According to ωB97M-V//r²SCAN+rVV10, the reaction Ba(CH3)2* → Ba vacancy + Ba(CH3)2(g) at a top Ba atom (originally bonded to 7 F) on BaF2(111) (1.48 nm² supercell) (remark: not checked against measurements) has an energy to desorb the etch product of 5.73 eV.
At the r²SCAN level, the O vacancy in TiN(001)/a-Al2O3/TiN(001) (amorphous Al2O3 region, 6.8 Å away from the last atomic plane of the electrode at interface 2, bonded to 3×Al, 8.6×10¹³ cm⁻²) (remark: one site in one model; not checked against measurements) shows a scavenging energy to move this site's O into the electrode (negative if favourable), on an inner site of the electrode's N, which is pushed towards the interface or into it of 5.96 eV.
According to rev-vdW-DF2, the reaction Pt(CH3)3(Cp)* → Pt(CH3)2(Cp)* + CH3* on Pt(111) (remark: this method missed its lab check) has a forward barrier E_a,fwd, referenced to the adsorbed reactant of 1.49 eV and a transition-state energy relative to the gas-phase reactant of 0.21 eV.
At the HSE level, a substitutional Ir impurity at the Al site in corundum (Al2O3) (charge +2, spin 1, about C1 symmetry, nucleus: O with 1 Ir at 1.87 Å and 3 Al at 1.92 to 2.12 Å, 1.87 Å from the atom with the most spin) shows a spin-up minus spin-down p occupation in the atom's PAW sphere of 0.200 electrons.
At the r²SCAN level, an extra Y atom in amorphous SiOₓ with x = 1.5 (Fermi level at mid-gap) (remark: not checked against measurements; the glass is a bond-switching model) shows a most stable charge state of 1 e.
At the RPBE//rev-vdW-DF2 level, the elementary step CHCHC* → CHC* + CH* over Mo/Si-terminated MoSi2(110) (tetragonal phase) (remark: not checked against measurements) shows a ΔE of reaction with adsorbates at infinite separation of 0.25 eV.
According to collision-limit rate theory on CCSD(T)//ωB97X-D3(BJ), gas-phase ligand exchange between ScBr3 and BCl3 to form ScBr2Cl and BBrCl2 (remark: not checked against measurements; no saddle was found, and the real rate may be far lower) has a decadic logarithm of an upper limit on the reaction rate constant in cm³ per molecule per second at 100 °C in the high-pressure limit of -10.3, a decadic logarithm of an upper limit on the reaction rate constant in cm³ per molecule per second at 200 °C in the high-pressure limit of -10.0, a decadic logarithm of an upper limit on the reaction rate constant in cm³ per molecule per second at 300 °C in the high-pressure limit of -9.8 and a decadic logarithm of an upper limit on the reaction rate constant in cm³ per molecule per second at 400 °C in the high-pressure limit of -9.7.
According to RPBE//rev-vdW-DF2, Rh(100) with adsorbed Rh(CH2CHCH2)2(CH2CHCH) (remark: the same calculation in rev-vdW-DF2 missed its lab check; a bond is so stretched that an adsorbate may be little more than its pieces; some starts fell apart, so it may be short-lived) has a formation energy, ΔE_form, using solid Rh, CH4 gas and H2 gas as references of 10.06 eV.
According to PBEsol + non-self-consistent spin-orbit coupling on rescaled r²SCAN geometries, a free-standing 0.78 nm thick (10-11) film of TaSi2 [P6222] (20 atomic layers, both faces Si-terminated and cut 0.67 Å above the next Si layer) has a Fermi-level DOS per atom of 0.461 states/(eV atom).
According to BEEF-vdW on rev-vdW-DF2 geometries, an ordered monolayer of the amine C12H27N (R-NH2 → RNH2*, R = dodecyl) on bare tetragonal SrTiO3(001), SrO-ended (grafting density 4.95 molecules/nm², 3 per simulation cell) (remark: this kind of calculation missed its lab check; such changes were mostly too negative) has a coating-induced vacuum level shift without band bending of -0.44 eV.
According to G0W0@ωB97X-D3(BJ)//ωB97X-D3(BJ), gaseous Al(tBu)3 (name: tris(tert-butyl)aluminium) (remark: not checked against measurements) has a BE of occupied level 2 (levels counted from the highest, degeneracies grouped) of 11.0 eV, a BE of occupied level 3 (levels counted from the highest, degeneracies grouped) of 11.2 eV, a BE of occupied level 4 (levels counted from the highest, degeneracies grouped) of 11.6 eV, a BE of occupied level 5 (levels counted from the highest, degeneracies grouped) of 13.0 eV, a BE of occupied level 6 (levels counted from the highest, degeneracies grouped) of 13.3 eV and a BE of occupied level 7 (levels counted from the highest, degeneracies grouped) of 13.6 eV.
At the HSE06 on r²SCAN geometries level, an O atom (neighbours Zn at 1.98 Å (which has 4 O), In at 2.12 Å (5 O), In at 2.21 Å (4 O); 3.75 Å from the defect) at an O vacancy holding one H (charge -1; as H on metal; the missing O was bonded to 3 In and 1 Zn; nearest metals In at 2.2 Å, In at 2.2 Å, Zn at 2.3 Å, In at 2.3 Å and In at 3.1 Å) in amorphous In-Zn oxide (In:Zn = 1:2) (remark: such values missed their lab check; a learned potential made the glass; it may ionize in a larger cell; metals trap two of the electrons, and in HSE06 such forms are almost never as stable as charge +1; the sign means little, as η is near 1) shows a ¹⁷O C_Q of 4.44 MHz and an EFG tensor asymmetry of 0.91.